Compound; Case; Theory; Remark; Shortest H-Ru distance (adsorbate H, surface Ru) [Å]; Shortest H-Si distance (adsorbate H, surface Si) [Å]
atomic H on the (110) facet of RuSi in the CsCl structure, Ru/Si-terminated, precovered with 8.2 Cl per square nanometre; 0.97 nm² surface supercell; rev-vdW-DF2; "the surface itself rearranges; the layer rearranges into a lower form than its reference; the search may have missed a lower arrangement of the layer"; 1.65; 1.89